First-principles data

DFT (LDA) gives a sheet of Bi4SSe5 (C2/m) (1 layer) an E_vac − E_CBM of 5.3 eV.
DFT-HSE06 predicts that a two-dimensional crystal of PbO has an E_vac − E_CBM of 1.8 eV.
DFT-r2SCAN predicts that a sheet of SnBiSbTe4 (remark: doubtful) has an E_vac − E_CBM of 4.3 eV.
DFT-PBE gives the (100) face of ordered In₀.₂Ga₀.₈P (Imm2) (5.9 Å thick film) an E_vac − E_CBM of 4.8 eV.
DFT-PBE predicts that the (112̄0) face of CdHgSTe (P3m1) (8.7 Å thick film) has an E_vac − E_CBM of 4.3 eV.
rev-vdW-DF2 predicts that a two-dimensional crystal of Sb₂S₃ (R3̄m) (3L) has an E_vac − E_CBM of 5.4 eV.
DFT-HSE06 predicts that the (112̄0) face of ilmenite-type MgSnO₃ (5.3 Å thick film) has an E_vac − E_CBM of 4.4 eV.
DFT-PBE gives antimony at the sulfur position in a sheet of GaS (1-in-18 replacement) (remark: doubtful) an E_vac − E_CBM of 5.8 eV.
DFT-PBEsol gives the (001) face of wolframite-type ScTaO₄ (10.2 Å thick film) an E_vac − E_CBM of 3.5 eV.
DFT (LDA) predicts that a two-dimensional crystal of GeBiSbSe₄ (R3m) (1-layer-thick film) (remark: doubtful) has an E_vac − E_CBM of 4.9 eV.
Measurements on CdTe (zinc blende, F-43m) find an electron affinity of 4.28 eV (300 K). MS2 predicts that the (110) surface of zinc-blende CdTe (F-43m) (11.7 Å film) has an E_vac − E_CBM of 3.9 eV.
vdW-DF-C09 predicts that the (112̄0) face of ferroelectric LiTaO₃ (R3c) (10.3 Å thick film) has an E_vac − E_CBM of 3.4 eV.
DFT-PBEsol gives the (010) surface of Al4PAs3 (Cm) (9.9 Å film) an E_vac − E_CBM of 4.0 eV.
DFT-PBEsol gives the (100) surface of BaTa2O6 (Pbam) (12.2 Å film) an E_vac − E_CBM of 3.2 eV.
HSE06@PBE predicts that a two-dimensional crystal of rhombohedral WS₂ (2L) (remark: doubtful) has an E_vac − E_CBM of 3.5 eV.
DFT-PBEsol gives the (001) face of karrooite (MgTi₂O₅) (Cmcm) (10.1 Å thick film) an E_vac − E_CBM of 3.9 eV.
r2SCAN+rVV10 gives a two-dimensional crystal of MgIn₂Se₄ (R3̄m) (1-layer-thick film) an E_vac − E_CBM of 4.4 eV.
PBE+D3(BJ) gives a two-dimensional crystal of BiSb₃Te₆ (Pm) (2L) an E_vac − E_CBM of 4.3 eV.
WC gives the (100) face of Cd₃SeTe₂ (Imm2) (6.8 Å thick film) an E_vac − E_CBM of 3.7 eV.
DFT-HSE06 predicts that the (001) surface of HfTiO4 (P2/c) (5.0 Å film) has an E_vac − E_CBM of 2.6 eV.
Measurements on SiO2 (phase not stated) find an electron affinity of 0.9 eV. HSE06@PBE gives the (110) face of stishovite (SiO₂) (P4₂/mnm) (5.9 Å thick film) an E_vac − E_CBM of 3.3 eV.
PBE+D3 gives a two-dimensional crystal of ordered In₀.₅Ga₀.₅Se (P3m1) (1-layer-thick film) (remark: doubtful) an E_vac − E_CBM of 4.7 eV.
PBEsol+D3(BJ) predicts that the (11-20) surface of ZnSiN2 (P3m1) (6.1 Å film) has an E_vac − E_CBM of 4.1 eV.
In the lab, GaSe (phase not stated) shows an electron affinity of 3.35 eV. DFT (LDA) predicts that a sheet of delta-GaSe (P63mc) (2 layers) has an E_vac − E_CBM of 4.0 eV.
Measurements on MoS2 (P63/mmc) find an electron affinity of 4 eV. HSE06@PBE predicts that a two-dimensional crystal of rhombohedral MoS₂ (3L) (remark: doubtful) has an E_vac − E_CBM of 3.8 eV.
In experiments on BN (cubic, F-43m), the electron affinity is -0.3 eV. HSE03 predicts that the (110) surface of BN (F-43m) (5.1 Å film) has an E_vac − E_CBM of 3.5 eV.
DFT (LDA) predicts that the (010) face of Ga₂AlPAs₂ (Imm2) (11.9 Å thick film) has an E_vac − E_CBM of 4.3 eV.
DFT (LDA) gives a sheet of MnCl3 (P3212) (2 layers) (remark: not the ground state) an E_vac − E_CBM of 6.5 eV.
DFT (LDA) predicts that the (110) face of ordered Sn₀.₅Si₀.₅O₂ (C222₁) (15.3 Å thick film) has an E_vac − E_CBM of 6.3 eV.
DFT-PBEsol predicts that the (001) surface of LiAlO2 (P41212) (9.4 Å film) has an E_vac − E_CBM of 2.5 eV.
DFT-PBE predicts that the (110) face of double perovskite Ba₂YNbO₆ (9.0 Å thick film) has an E_vac − E_CBM of 3.0 eV.
vdW-DF predicts that the (112̄0) face of AlBN₂ (P3m1) (8.6 Å thick film) has an E_vac − E_CBM of 2.5 eV.